Simulation summary

amorphous In-Ga-Zn oxide (In:Ga:Zn = 1:1:2), Zn atom (bonded to 5 O at 1.92 to 2.33 Å), defect-free, quenched sample 3 by DFT (r2SCAN) (remark: such values missed their lab check; a learned potential made the glass) → C_Q(⁶⁷Zn) -36.5 MHz, electric-field-gradient (EFG) asymmetry η 0.69
silver (space group No. 225), brittle cleavage along a (111) sheet of Ge solutes occupying Ag lattice sites, 3.42 Ge per nm² or 1 per 4 primitive cells of the plane, neutral cell, cut between atomic planes 2.37 Å apart by PBEsol on rescaled r2SCAN geometries (remark: the same calculation in r2SCAN missed its lab check) → change in relaxed cleavage energy per germanium atom (energy of segregation from the crystal to the cleaved surface, negative means embrittlement) -0.34 eV, relative shift of the relaxed separation work from the pure-crystal value -9.2 %
an N dangling bond (backed by three Ga) near the interface of Si3N4 on the polar faces of GaN, 1.0 Å into the GaN from interface 2, the N face, (000-1), of GaN against Si3N4 by hybrid DFT (HSE06) (remark: one site in one model; the defect moves or rebonds away from this site; this method failed its lab check on Si and SiC) → ε(+1/-1) − E_VBM, GaN 1.37 eV, (+1/-1) charge transition level below the CBM of GaN 1.84 eV, thermodynamic transition level ε(+1/-1) relative to the valence band maximum of amorphous Si3N4 1.09 eV, trap level (+1/-1) below EC of a-Si3N4 3.35 eV
cubic rocksalt (B1) GaN with 41.7% indium substitution on the cation sublattice, stress-free, one quasi-random Ga28In20N48 cell by HSE06 on r2SCAN+rVV10 geometries (remark: not checked against measurements) → valence-band maximum relative to that of the wurtzite phase, aligned at the anions 0.14 eV, ΔEc relative to wurtzite (anion-aligned) 0.15 eV